First-principles data

We ran HSE06 on r2SCAN geometries on an O vacancy (charge +1; the missing O was bonded to 2 In and 2 Zn; nearest metals In at 1.9 Å, In at 2.2 Å, Zn at 2.4 Å, Zn at 3.1 Å and Zn at 3.6 Å) in amorphous InGaZnO4 of low density (5.53 g/cm³) (remark: not checked against measurements; a learned potential made the glass; this form is never the stable one in HSE06) and found that its root-mean-square width of the entire electron spin resonance spectrum arising from indium, gallium and hydrogen hyperfine interactions is 308.8 mT, its RMS field spread σB of the whole In, Ga and H EPR hyperfine pattern about its center of gravity (largest single-nucleus contribution excluded) is 112.6 mT and its spin PR (fraction of the ~170-atom supercell) is 0.051. When Ru(CH2CHCHCH2)(ads) → Ru(ads) + CH2CHCHCH2(ads) on Ru(10-15) is calculated with optB88-vdW//rev-vdW-DF2 (remark: the same calculation in rev-vdW-DF2 missed its lab check), the activation barrier relative to the adsorbed reactant is 0.77 eV. We ran r2SCAN on HSE06 geometries on the complex formed by germanium replacing silicon and germanium replacing silicon in alpha-quartz SiO2 (charge -1, spin 1/2, about C1 symmetry, nucleus: O with 2 Ge at 1.72 to 1.92 Å, 1.92 Å from the atom with the most spin) (remark: this charge is never the stable one; in a test radical the isotropic part was over 25% off the all-electron value) and found that its ¹⁷O A_iso is -143 MHz and its anisotropic ¹⁷O hyperfine coupling constant b (A∥ = a + 2b) is -43.2 MHz. We ran rev-vdW-DF2 on the reaction Mo(C6H6)* + O* → Mo* + cyclo[CH(O)CHCHCHCHCH]* on Mo(110) (remark: this method puts whole depositions too far uphill) and found that its energy change of the surface reaction, each species adsorbed on its own is 1.88 eV. When the bond-breaking step that turns adsorbed AlBrI into adsorbed AlBr plus iodine adatom on Al/Sc-terminated Al3Sc(111) is calculated with rev-vdW-DF2 (remark: this method missed its lab check), the activation barrier relative to the adsorbed reactant is 0.05 eV. We ran r2SCAN on r2SCAN+rVV10 geometries on a freestanding (001)-oriented nonpolar Pbcn HfO2 thin film with a thickness of 6 cation layers (indexing cell 4.9 Å × 5.7 Å × 5.2 Å, H2O uptake of 2 per 28 Å² per side) (remark: not checked against measurements; sensitive to the arrangement of H) and found that its size of the vacuum-level shift from one face to the other is 0.00 eV. We ran ωB97M-V//r2SCAN+rVV10 on NH3 adsorbed on bare Si(100), with buckled dimers (p(2×2)) (coverage 0.85 per nm², intact) (remark: the same calculation in r2SCAN+rVV10 missed its lab check) and found that its E_slab+ads − E_slab − E_ads,free is -1.71 eV. We ran hybrid DFT (HSE06) on an interstitial aluminum atom in α-Si3N4 in No. 159 (remark: a lower state may be missing; the guest may have taken a host atom's site; the host's gap may be too narrow; this method missed its lab check) and found that its transition level ε(2+/+) measured from the VBM is 2.30 eV, its transition level ε(2+/+) measured down from the CBM is 3.83 eV, its transition level ε(+/0) measured from the VBM is 3.36 eV, its transition level ε(+/0) measured down from the CBM is 2.77 eV, its transition level ε(0/-) measured from the VBM is 3.96 eV and its transition level ε(0/-) measured down from the CBM is 2.17 eV. We ran scalar-relativistic CCSD(T) on an isolated pair of neutral F and Ni atoms (lowest electronic state found, classical scattering by the repulsive part of the potential, by centre-of-mass energy) (remark: not checked against measurements) and found that its diffusion cross section at 100 eV is 2.25 Å², its diffusion cross section at 300 eV is 1.29 Å², its diffusion cross section at 1000 eV is 0.632 Å² and its diffusion cross section at 3000 eV is 0.290 Å².